DFT results

With DFT (PBEsol), we obtain for Cr(C) in 3C-SiC (No. 216) (q = +2, 2 unpaired spins, Cr relaxed into an interstitial-vacancy-like geometry) (remark: from a small supercell, whose images affect the defect strongly; the force constants are rough; sensitive to a small gap between the defect's levels) an on-site force constant of Cr (softest direction) of 18.2 eV/Å², an on-site force constant of Cr (intermediate direction) of 26.5 eV/Å² and an on-site force constant of Cr (stiffest direction) of 29.4 eV/Å². Calculations on an O atom (bonded to 4 In; 2.91 Å from the defect) at an O vacancy holding one H (charge +1; as H on metal; the missing O was bonded to 3 In; nearest metals In at 1.9 Å, In at 2.0 Å, In at 2.1 Å, In at 3.6 Å and In at 3.7 Å) in In-Zn-O in the amorphous phase (In:Zn at. ratio 5:1) with HSE06 on r2SCAN geometries (remark: such values missed their lab check; a learned potential made the glass; the sign means little, as η is near 1) yield a quadrupole coupling C_Q of ¹⁷O of -3.11 MHz. With HSE06 on r2SCAN geometries, we obtain for an O atom (bonded to 3 Ga at 1.85 to 1.97 Å) (the lower in coupling of 2 such) in Ga-Zn-O in the amorphous phase (Ga:Zn at. ratio 2:1) (quenched sample no. 3, free of defects) (remark: such values missed their lab check; a learned potential made the glass) a quadrupole coupling C_Q of ¹⁷O of 4.43 MHz. Calculations on the surface reaction AlH(CH3)2(ads) → Al(CH3)2(ads) + H(ads) on Al/Sc-terminated Al3Sc(111) with 10.3 Sc adatoms per nm² (1.16 nm² of surface per periodic cell) with RPBE//rev-vdW-DF2 (remark: the program warned about an electronic state; it may split as it lands) yield an activation barrier from the adsorbed reactant of 0.35 eV. With HSE06-D3(BJ)//r2SCAN+rVV10, we obtain for the reaction Ga(CH3)3(g) → Ga(CH3)2* + CH3* (dissociative adsorption; Ga(CH3)2 goes to the N rest atom and CH3 to the In adatom) at an adatom and the nearest rest atom (bare In and bare N) on clean InN(000-1)-(2×2) surface with In adatoms (cell cross-section 1.30 nm² parallel to the surface) (remark: not checked against measurements) an adsorption energy before reaction (negative if bound) of -2.62 eV and a reaction energy (from the separated reactants to the product) of -3.63 eV. With DFT (r2SCAN), we obtain for Rh(Ti) in rhombohedral BaTiO3 (remark: the spin is unsure) a unpaired electrons (charge +2) of 3, a unpaired electrons (charge +1) of 2, a unpaired electrons (charge 0) of 1, a unpaired electrons (charge -1) of 0.0, a unpaired electrons (charge -2) of 1 and a local moment on the Rh atom (charge +2, in its PAW sphere) of 1.42 μB. Calculations on a molecule of N2 occupying an interstice of an amorphous InGaZnO4 network quenched at 270 kelvin per picosecond (located by a void, where at net charge 0 it sits as N2 in molecular form, one N free of metal bonds and the other forming a 2.52 Å In–N bond, electron chemical potential at the CBM, referred to gaseous N2) with DFT (r2SCAN) (remark: a learned potential made the glass; not checked against measurements; without dispersion; one site in one model) yield a formation energy (charge 0) of 0.67 eV. With r2SCAN+rVV10, we obtain for Pt_4 on OH-covered monoclinic HfO2(-111) (terminal OH: 2.3 nm⁻², bridging OH: 2.3 nm⁻²) (lowest-energy structure found, unreacted with the surface) (remark: this method missed its lab check) a binding energy per atom against isolated adatoms (positive if bound) of 0.42 eV, an energy to detach one atom as an isolated adatom of 1.07 eV, an energy per atom relative to the bulk metal of 1.81 eV and a binding energy per atom against free atoms (positive if bound) of 4.30 eV.